First-principles data

YPdAs2 (C2/m), neutral H interstitial, 32-atom cell | r2SCAN meta-GGA (remark: doubtful: the cells may differ in a second way, such as a distortion that only some of them made, so their differences needn't come from the stated change) | mean density of states in a window of roughly ±0.4 eV centred on EF: 0.537 states/eV per atom
CsBr3 (Pnma), I substituting for Br (4-fold site), 1 in 24 | DFT-LDA | calculated width of the largest electronic gap close to EF: 2.163 eV | calculated gap between the highest occupied and lowest unoccupied levels: 2.163 eV
AgCu2BiF8 (I422), neutral F vacancy, 24-atom cell | r²SCAN+D3(BJ) | calculated width of the largest electronic gap close to EF: 1.689 eV | calculated gap between the highest occupied and lowest unoccupied levels: 0.000 eV
ordered Cs0.5RbKLi0.5Bi (R-3m) | rev-vdW-DF2 | V/N: 44 Å^3/atom
ScZrBi (P4/nmm), (001) surface, 7.9 Å film | MACE-MPA-0 (machine-learned potential) | specific surface energy: 0.7 J/m^2
Pt4 Ru5 (I4/mmm) | SevenNet-l3i5 (machine-learned potential) | V/N: 15 Å^3/atom
Al2 Cd1 S3 Se1 (P1), Cl substitutional on Se (Cl(Se)), 1 in every 5 substituted | HSE06 hybrid DFT (remark: doubtful: it includes the strain energy of another functional's geometry) | substitution energy E_sub: 1.6 eV
Ca1 Mg2 Pt1 (Pnma), In substitutional on Mg (In(Mg)), 1 in every 16 substituted | r2SCAN meta-GGA | mean density of states in a window of roughly ±0.4 eV centred on EF: 0.450 states/eV per atom
ScHf2N3 (P-3m1) | r²SCAN-L | calculated VBM–CBM gap: 0.0 eV
Hg2SeTe (R3m) | AM05 (remark: doubtful: it includes the strain energy of another functional's geometry) | ΔEf: -0.2 eV/atom
Sn2 Zn1 (Fm-3m), Cu substitutional on Zn (Cu(Zn)), 1 in every 8 substituted | SevenNet-l3i5 (machine-learned potential) | substitution energy E_sub: -0.2 eV
Sc5Al3N8 (P2/m), neutral Sc vacancy (site 2 of 4), 32-atom cell | DFT-LDA (remark: doubtful) | net magnetic moment of the simulation cell (spin only): 0.062 μB | maximum local spin moment: 0.015 μB
Ge3 Pb1 S1 Te3 (Cm) | WC | V/N: 26 Å^3/atom
Au1 Cs2 Cu1 Se2 (C2/m), neutral Cs antisite on the Au site (Cs(Au)), supercell of 36 atoms | GGA-PBEsol | mean outward relaxation of the nearest neighbours around the defect: 0.156 angstrom | maximum host-atom displacement: 0.983 angstrom
Co1 Mg1 Sc2 (P4/mmm) | PET-OMat-S (machine-learned potential) (remark: without LO-TO splitting) | highest phonon wavenumber at q = 0 (without LO–TO splitting): 251 1/cm
O2 Sn1(001) (Fd-3m), thickness t = 11.2 Å | GGA-PBEsol | ionisation energy: 6.4 eV; vs observed: O2 Sn1 (P42/mnm): ionisation energy = 7.9 eV
Ba1 Ge2 Sn2 (I4/mmm), neutral Ge antisite on the Sn site (Ge(Sn)), supercell of 25 atoms | GGA-PBEsol | mean density of states in a window of roughly ±0.4 eV centred on EF: 0.395 states/eV per atom
Fe4 Ni1 Pd4(001) (I4/mmm), thickness t = 3.6 Å | HSE06 hybrid DFT (remark: doubtful: the run may have ended in a false, metastable or unconverged electronic or spin state) | work function Φ: 4.4 eV
Ta3MoGa2C2 (P3m1), (11-20) surface, 6.2 Å film | HSE06 hybrid DFT | mean density of states in a window of roughly ±0.2 eV centred on EF: 0.394 states/eV per atom
RhNi3Al4 (P4/mmm) | GGA-PBEsol | calculated VBM–CBM gap: 0.0 eV
Ag1 Pt3 (P-6m2) | r2SCAN meta-GGA | a-axis length: 2.759 angstrom | unit cell dimension c: 9.519 angstrom
ilmenite-type ZnSnO3(11-20), thickness t = 10.6 Å | HSE06 hybrid DFT | ionisation energy: 8.1 eV
Zr2Fe8Si3Ge (Amm2) | HSE06 hybrid DFT | calculated VBM–CBM gap: 0.0 eV
Zr3S5Se (P1), Te substituting for Se, 1 in 4 | r²SCAN+D3(BJ) | substitution energy E_sub: 0.9 eV